Computed values

crystal	symmetry	system	functional	remark	computed HOMO-LUMO gap [eV]
epsilon-indium(II) selenide	-	As at the Se position (site 1 of 2), 25% As doping	LDA	-	0.000
monoclinic Al4BAs5	Cm	neutral Al vacancy defect (site 4 of 4), 30 atoms/cell	PBE	-	0.000
monoclinic SnSSe	Cm	Sb at the Se position (site 1 of 3), substituted fraction x = 1/9	HSE06	doubtful: the step to a band edge, which was taken from another method's bands, may not hold here	0.000
SnPb3SSe2Te	Pmmm	neutral Pb-on-S antisite, 32-atom cell	PBEsol	-	0.000